Calculated properties

* Ta<sub>3</sub>HfMn<sub>2</sub>Sb<sub>2</sub> (Pm): r2SCAN meta-GGA (remark: doubtful: it includes the strain energy of another functional's geometry) mixing energy relative to Ta<sub>3</sub>Mn<sub>3</sub>Sb<sub>2</sub> and Ta<sub>3</sub>Hf<sub>3</sub>Sb<sub>2</sub> in the Pmm2 structure -37.42 meV per atom